1. Ge3Bi3Sb2AsSe12, sheet: DFT (PBEsol) (remark: doubtful: it includes the strain energy of another functional's geometry) alloy formation energy referenced to the corresponding GeBiSbSe4 and GeBiAsSe4 sheets -0.533 meV/atom